First-principles data

crystal & space group & system & functional & remark & result \\
\hline
Fr2AgGaF6 & Fm-3m & +0.75% biaxial strain in the (111) plane & r2SCAN & - & E$_{strain}$ 0.449 meV/atom; mean biaxial stress (tension positive) 0.538 GPa \\
cubic Pt$_3$Al & Fm$\bar{3}$m, no. 225 & - & PET-OMat-S (machine-learned potential) & without LO-TO splitting & highest phonon wavenumber at q = 0 (without LO–TO splitting) 197 cm^-1 \\
AgAu5Ga2 & I4/mmm & - & HISS & doubtful: it relaxed to a cell whose proportions differ from the given one's by over 8% & computed band gap 0.00 eV \\
Bi2InSbSe6 & Pm & - & PBEsol & - & isotropic shear modulus μ (Hill approximation) 13.30 GPa; Young's modulus (Voigt–Reuss–Hill average) 34.75 GPa; frequency of the highest optical mode at Γ in the computed cell 198.4 cm^-1; BiSbSe$_3$–BiInSe$_3$ mixing energy (P21/m endmembers as reference) 5.584 meV/atom; Poisson's ratio (Voigt–Reuss–Hill average) 0.306; speed of sound (longitudinal, polycrystalline) 2.689 km s⁻¹ \\